Simulation summary

Compound  Case  Method  Bi 6p share of the orbital emptied by vertical ionization [%]  C 2p share of the orbital emptied by vertical ionization [%]  Root-mean-square radius of the orbital emptied by vertical ionization [Å]
gaseous BiPh2  name: diphenylbismuth  ωB97M-V//ωB97X-D3(BJ)  84  16  2.2